DFT results

1. rutile TiO₂(1 0 0) slab in P4₂/mnm, #136, thickness t = 4.6 Å: DFT-PBE CBM depth below vacuum 4.8 eV [experiment: TiO2 (rutile, P42/mnm): electron affinity 4 eV]
2. anatase-type ZrO₂(1 1 0) slab in I4₁/amd, #141, thickness t = 4.2 Å: DFT-PBE CBM depth below vacuum 2.4 eV [experiment: ZrO2 (phase not stated): electron affinity 2.4 eV]
3. Mo2 S3 Se3 W1 in Cm, #8, free-standing 2D crystal, N = 2 layers: PBE+D3(BJ) (remark: doubtful) CBM depth below vacuum 3.7 eV
4. Mo2S3Se in Cm, sheet, 2 layers: r2SCAN+rVV10 (remark: doubtful) CBM depth below vacuum 4.7 eV
5. Ge1 N2 O1 Si1(0 0 1) slab in P2₁, #4, thickness t = 14.4 Å: HSE06@PBE CBM depth below vacuum 3.2 eV
6. CdGeBr4Cl2, sheet: DFT-PBE CBM depth below vacuum 5.2 eV
7. Mn1 P1 S3, free-standing 2D crystal: DFT-PBE CBM depth below vacuum 5.2 eV
8. Al1 Cu2 In1 O4(112̄0) slab in P3̄m1, #164, thickness t = 6.1 Å: PBE+D3 CBM depth below vacuum 4.2 eV
9. SnGeO4, (001) film, about 8 Å thick ({101} on the underlying tetragonal axes): DFT-PBE CBM depth below vacuum 6.2 eV
10. In2O3 in C2/m, (100) surface, 12.9 Å film: DFT (LDA) CBM depth below vacuum 6.0 eV [experiment: In2O3 (Ia-3): electron affinity 4.45 eV]
11. Sr2Bi in I4/mmm, (100) surface, 5.0 Å film: PBE+D3 CBM depth below vacuum 1.9 eV
12. Mg2 O3 Zn1(101̄0) slab in P3̄m1, #164, thickness t = 7.8 Å: DFT-PBEsol CBM depth below vacuum 4.0 eV